Simulation summary

crystal & symmetry & case & method & remark & result \\
\hline
Cr4Fe2C & Fd-3m & - & DFT (PBE) & - & enthalpy of formation 0.04 eV per atom \\
Ni$_2$Pd$_2$GeSi$_3$ & Pm, no. 6 & +1.5% (001) biaxial strain & DFT (PBEsol) & - & distance from Pd to its farthest first-shell neighbor 2.892 Å; ε$_{zz}$ (z normal to the (001) plane) -1.792 % \\
NaLaZr2O6 & I-42m & - & DFT (PBE) & - & enthalpy of formation -3.16 eV per atom \\
SnZrS$_2$Se$_2$ & Pm, no. 6 & +1.2% (100) biaxial strain & hybrid DFT (HSE06) & doubtful: the gap is so narrow that the bands may be crossed or inverted & calculated E$_g$^dir 0.993 eV \\
NbSr$_2$ScO$_6$ & P4/mmm, no. 123 & - & DFT (PBEsol) & - & enthalpy of formation -3.15 eV per atom \\
W4S3Se5 & Cm & +3% uniaxial strain along [010], other dimensions held & GFN1-xTB (tight binding) & - & E$_{strain}$ 8.890 meV per atom; stress along the uniaxial loading direction (positive for tension) 5.027 GPa \\
Ga$_9$In$_2$YN$_{12}$ & P1, no. 1 & -1.5% (010) biaxial strain & DFT (PBE) & - & E$_{strain}$ 5.169 meV per atom; half-trace of the in-plane stress tensor (compression negative) -4.321 GPa \\
TaNbW2S4Se4 & P-6m2 & - & DFT (LDA) & - & volume per atom 18.9 Å³ per atom \\